Q: What does r²SCAN give for D022 VPd3 in I4/mmm (-1% biaxial strain in the (001) plane)?
A: The strain normal to the (001) plane is 1.119 %.

Task: estimate the r²SCAN result for TaNO in I41md (-0.75% biaxial strain in the (001) plane).
Answer: strain normal to the (001) plane 1.074 %

Q: What does HSE give for tetragonal Cs2KMoBrF5 in I4mm (biaxial ε∥ = +1.5%, (001) plane)?
A: The strain normal to the (001) plane is -1.641 %.

Task: estimate the r²SCAN result for tetragonal LiCa2PSe in P4/mmm (biaxial ε∥ = -3%, (001) plane).
Answer: strain normal to the (001) plane 0.238 %

Q: What does r²SCAN give for tetragonal titanium zinc silicide TiZn2Si in P4/mmm (biaxial ε∥ = -1%, (001) plane)?
A: The strain normal to the (001) plane is 0.590 %.

Q: What does r²SCAN give for tetragonal SrCuO2 (biaxial ε∥ = +0.8%, (001) plane)?
A: The strain normal to the (001) plane is -0.418 %.

Q: What does r²SCAN give for chalcopyrite-type ZnSnSb2 (biaxial ε∥ = +2.4%, (001) plane)?
A: The strain normal to the (001) plane is -2.304 %.

Task: estimate the HSE result for tetragonal potassium mercury tin selenide K2HgSnSe4 in I-42m (biaxial ε∥ = +3%, (001) plane).
Answer: strain normal to the (001) plane -0.509 %

Q: What does r²SCAN give for tetragonal lanthanum iron carbide LaFe2C2 in I4/mmm (biaxial ε∥ = +1.5%, (001) plane)?
A: The strain normal to the (001) plane is -1.577 %.

Task: estimate the r²SCAN result for tetragonal niobium nitride Nb4N5 in I4/m (biaxial ε∥ = -1.6%, (001) plane).
Answer: strain normal to the (001) plane 0.706 %

Task: estimate the r²SCAN result for tetragonal Sr2Cr3As2O2 in I-4m2 (biaxial ε∥ = -1%, (001) plane).
Answer: strain normal to the (001) plane 1.273 %

Task: estimate the r²SCAN result for T′-phase La2CuO4 (biaxial ε∥ = +2%, (001) plane).
Answer: strain normal to the (001) plane -1.249 %

Task: estimate the r²SCAN result for tetragonal BaSb2O6 in P4/mmm (biaxial ε∥ = +2%, (001) plane).
Answer: strain normal to the (001) plane -1.115 %

Q: What does r²SCAN give for tetragonal Al2CO in P-4m2 (biaxial ε∥ = -1%, (001) plane)?
A: The strain normal to the (001) plane is 1.397 %.

Q: What does r²SCAN give for B2NP in I-42d (-2.4% biaxial strain in the (001) plane)?
A: The strain normal to the (001) plane is 1.138 %.

Task: estimate the r²SCAN result for tetragonal ordered Cd0.5Zn0.5Se in P-4m2 (biaxial ε∥ = -2%, (001) plane).
Answer: strain normal to the (001) plane 2.511 %